DFT results

Formula  Space group  Case  Functional  Remark  Result
hexagonal SnNi (112̄3)  P6₃/mmc, no. 194  without spin polarization  r2SCAN  -  surface energy per unit area 1.27 J/m^2
tetragonal Au₄V  I4/m, no. 87  -  r2SCAN  -  modulus of elasticity in shear 40 GPa; elastic modulus 110 GPa
cubic ordered InAs₀.₇₅P₀.₂₅  P4̄3m, no. 215  magnesium interstitial defect  a hydrogen-like model (on r²SCAN+rVV10's band mass)  a hydrogen-like estimate  donor ionization energy 0.00 eV; min(ET − EV, EC − ET) for the deepest defect level 0.02 eV
rhombohedral AlPdBa₂  R3m, no. 160  -  optB86b-vdW  -  density 4.56 g/cm3; formation energy ΔEcp relative to the most competing phases 31 meV/atom; electronic density of states at the Fermi level N(EF) 1.20 per eV per atom
rhombohedral MnMgO₃  R3̄, no. 148  element: O, face: (0 1 2)  r2SCAN  -  energy to create one oxygen vacancy on a crystal facet 2.87 eV
chalcopyrite silver gallium disulfide  -  -  r2SCAN  no self-trapped carrier was found  STH binding energy 0.00 eV
tetragonal Ca₂Sr₂As₂O  I4/mmm, no. 139  -  r²SCAN+rVV10  -  ΔEf -2.01 eV atom⁻¹
tetragonal V₂ZrCaO₈  I4̄, no. 82  -  r2SCAN  -  modulus of elasticity in shear 62 GPa; elastic modulus 165 GPa